Q: What does r²SCAN with HSE06 band edges give for the a-Al2O3/crystalline AlTc interface, with 7 interfacial O atoms per nm² (remark: a learned potential made the glass; doubtful)?
A: The hole injection barrier is 3.971 eV.